{"formula": "CaYCuSeS₂", "sg": "Cmcm", "xc": "r2SCAN", "average electron effective mass [m_e]": 0.78}
{"formula": "EuReH₉", "sg": "Cmcm", "xc": "r2SCAN", "average electron effective mass [m_e]": 0.94}
{"formula": "K₃ScU₂Se₆", "sg": "C2/m", "xc": "r2SCAN+rVV10", "average electron effective mass [m_e]": 0.33}
{"formula": "BaY₂Si₂S₈", "sg": "Cc", "xc": "r2SCAN", "average electron effective mass [m_e]": 4.10}
{"formula": "Na2Cd3(P2O7)2", "sg": "P-1", "xc": "r2SCAN", "average electron effective mass [m_e]": 0.48}
{"formula": "BaEuI₂F₂", "sg": "P4mm", "xc": "r2SCAN+rVV10", "average electron effective mass [m_e]": 0.53}
{"formula": "Ba₂AsI", "sg": "R-3m", "xc": "r2SCAN+rVV10", "average electron effective mass [m_e]": 0.44}
{"formula": "K₂RuO₂F₄", "sg": "C2/m", "xc": "r2SCAN", "average electron effective mass [m_e]": 12.00}
{"formula": "SrMg₁₄MnO₁₆", "sg": "Pmmm", "xc": "r2SCAN+U", "average electron effective mass [m_e]": 0.36}
{"formula": "C₂₀H₂₀N₄", "sg": "P-1", "xc": "r2SCAN+rVV10", "average electron effective mass [m_e]": 3.80}
{"formula": "C₁₇H₁₄CuN₃S", "sg": "P-1", "xc": "r2SCAN+rVV10", "average electron effective mass [m_e]": 13.00}
{"formula": "Pb₄HgF₁₀", "sg": "R-3m", "xc": "r2SCAN", "average electron effective mass [m_e]": 1.60}
{"formula": "Sb3SeBr7", "sg": "P3m1", "xc": "r2SCAN+rVV10", "average electron effective mass [m_e]": 0.45}
{"formula": "Cu2SiSeS2", "sg": "Imm2", "xc": "r2SCAN", "average electron effective mass [m_e]": 0.37}
{"formula": "KBa2PaSe5", "sg": "Immm", "xc": "r2SCAN+rVV10", "average electron effective mass [m_e]": 5.10}
{"formula": "NdFe3(BO3)4", "sg": "R32", "xc": "r2SCAN+U", "average electron effective mass [m_e]": 37.00}
{"formula": "Rb₂TlAcF₈", "sg": "P2/m", "xc": "r2SCAN", "average electron effective mass [m_e]": 1.10}
{"formula": "C₂₆H₁₈N₄", "sg": "P-1", "xc": "r2SCAN+rVV10", "average electron effective mass [m_e]": 4.40}
{"formula": "RaY₂F₈", "sg": "C2/m", "xc": "r2SCAN", "average electron effective mass [m_e]": 0.92}
{"formula": "CaIn₂Te₄", "sg": "I422", "xc": "r2SCAN+rVV10", "average electron effective mass [m_e]": 0.24}
{"formula": "K₂BeF₄", "sg": "Pnma", "xc": "r2SCAN", "average electron effective mass [m_e]": 0.57}
{"formula": "LiSi2N3", "sg": "Cmc21", "xc": "r2SCAN", "average electron effective mass [m_e]": 0.78}
{"formula": "C₁₆H₂₂STi", "sg": "P-1", "xc": "r2SCAN+rVV10", "average electron effective mass [m_e]": 19.00}
{"formula": "Tl₃LaY₂Te₆", "sg": "C2/m", "xc": "r2SCAN+rVV10", "average electron effective mass [m_e]": 0.72}
{"formula": "monoclinic Li₃GaF₆", "xc": "r2SCAN", "average electron effective mass [m_e]": 0.74}
{"formula": "BSeS", "sg": "P-1", "xc": "r2SCAN+rVV10", "average electron effective mass [m_e]": 2.40}
{"formula": "Cu2MnZrS4", "sg": "I-42m", "xc": "r2SCAN", "average electron effective mass [m_e]": 1.90}
{"formula": "TlTmS2", "sg": "R-3m", "xc": "r2SCAN+rVV10", "average electron effective mass [m_e]": 0.86}
{"formula": "RbLi3Se2", "sg": "C2/m", "xc": "r2SCAN", "average electron effective mass [m_e]": 0.32}
{"formula": "CuSnTeO₆", "sg": "C2/c", "xc": "r2SCAN", "average electron effective mass [m_e]": 24.00}
{"formula": "Na₂Pd(SO₄)₂", "sg": "P-1", "xc": "r2SCAN", "average electron effective mass [m_e]": 19.00}
{"formula": "CaLa3Mn4O10", "sg": "Pc", "xc": "r2SCAN+U", "average electron effective mass [m_e]": 2.40}